First-principles data

We ran ωB97X-D3(BJ) on the reactant complex of the gas-phase ligand exchange Cu(iPr-amd) + SiH3N(CH3)2 → Cu(N(CH3)2) + SiH3N(C(CH3)(NCH(CH3)2))(CH(CH3)2) (singlet; iPr-amd: N,N'-diisopropylacetamidinate) and found that its Si-N distance (bond that the reaction forms) is 4.07 Å and its Si-N Mayer bond order (bond that the reaction forms) is 0.00.
When the first transition state in the aqueous cleavage of the Si-N bond of Si(NHSiH3)2F-NHSiH3 (a cluster model of silicon nitride) by NH3 (3 further explicit waters, etchant at 1 mol/L, associative path; at this point: Si-O forms and H transfer) is calculated with B3LYP-D4/C-PCM, the Si-N distance (bond to the leaving group) is 1.734 Å, the magnitude of the imaginary frequency is 113 cm-1, the Si-O distance (forming bond) is 2.277 Å and the angle between the forming bond and the bond to the leaving group is 84 degrees.
We ran B3LYP-D4/C-PCM on the first saddle point along the Si–N bond-breaking path for Si(OH)3-NHSi(CH3)3 (SiCN cluster model) + H2O in the aqueous phase (3 further explicit waters, in pure water, associative path; at this point: Si-O forms and 2 H transfers) and found that its Si-N distance (bond to the leaving group) is 1.877 Å, its magnitude of the imaginary frequency is 176 cm-1, its Si-O distance (forming bond) is 2.272 Å and its angle between the forming bond and the bond to the leaving group is 176 degrees.
We ran B3LYP-D4/C-PCM on the third intermediate in the aqueous cleavage of the Si-N bond of SiF3-NHSiH3 (a cluster model of silicon nitride) by water (helped by F⁻) (3 further explicit waters, etchant at 1 mol/L, associative path; at this point: adduct) and found that its Si-N distance (bond to the leaving group) is 1.991 Å, its Si-O distance (new bond) is 1.743 Å and its angle between the new bond and the bond to the leaving group is 90 degrees.
We ran B3LYP-D4/C-PCM on the intermediate in the aqueous cleavage of the Si-N bond of Si(OH)2-NH in the ring Si(OH)2NH(SiH2NH) (a cluster model of silicon nitride) by OH⁻ (3 further explicit waters, etchant at 1 mol/L, associative path; at this point: adduct) and found that its Si-N distance (bond to the leaving group) is 1.956 Å.
When the fifth intermediate in the aqueous cleavage of the Si-N bond of Si(NH2)3-N(SiH3)2 (a cluster model of silicon nitride) by HF with HCl (3 further explicit waters, etchant at 1 mol/L, its parts already together, associative path; at this point: adduct) is calculated with B3LYP-D4/C-PCM, the Si-N distance (bond to the leaving group) is 2.040 Å.
When the sixth transition state in the aqueous cleavage of the Si-N bond of Si(NH2)3-N(SiH3)2 (a cluster model of silicon nitride) by HF with HCl (3 further explicit waters, etchant at 1 mol/L, its parts already together, associative path; at this point: Si-N breaks) is calculated with B3LYP-D4/C-PCM, the Si-N distance (bond to the leaving group) is 2.451 Å and the magnitude of the imaginary frequency is 97 cm-1.
We ran B3LYP-D4/C-PCM on the second transition state in the aqueous cleavage of the Si-N bond of Si(NH2)3-NHSi(NH2)3 (a cluster model of silicon nitride) by HF (3 further explicit waters, etchant at 1 mol/L, associative path; at this point: H transfer) and found that its Si-N distance (bond to the leaving group) is 1.835 Å and its magnitude of the imaginary frequency is 600 cm-1.